Computed values

MgZn3Se4 (P-43m, no. 215) by evGW0@r²SCAN → theoretical band gap 3.2 eV
HfNi2Al5 (I4/mmm, no. 139), under biaxial strain of -4.5% in the (001) plane, other dimensions fixed by HSE06 → theoretical band gap 0.0 eV
Ag2ZnSiSSe3 (Cm), -2.4% biaxial strain in the (001) plane by evGW0@r²SCAN → theoretical band gap 2.0 eV
Ca5Au2 (C2/c, no. 15), -1.2% uniaxial deformation along [010] by WC → theoretical band gap 0.0 eV
PdCu8 (I4/mmm, no. 139), -1.2% uniaxial deformation along [001] by r2SCAN → theoretical band gap 0.0 eV
Cu3Sn (I4/mmm, no. 139) by AM05 → theoretical band gap 0.0 eV [measured: Cu3Sn (phase not stated): band gap = 0 eV (a metal, no gap)]
CrAu4 (I4/m, no. 87), two-up, one-down spin sequence by HISS → theoretical band gap 0.0 eV
Rb2Ga2As2O (C2/m, no. 12) by revM11 → theoretical band gap 6.0 eV
Mg4Sn3S7 (Imm2, no. 44) by HSE06 → theoretical band gap 0.6 eV
Mg3Cd2HgSe6 (P3m1, no. 156), at a pressure of 8 GPa by BLYP → theoretical band gap 0.9 eV
Cr3Au5 (Cmmm, no. 65) by PBEsol+DMFT (remark: not the ground state) → theoretical band gap 0.0 eV
Al5Ga3N8 (C222, no. 21), +1.5% uniaxial deformation along [100] by DD-r²SCANH → theoretical band gap 4.3 eV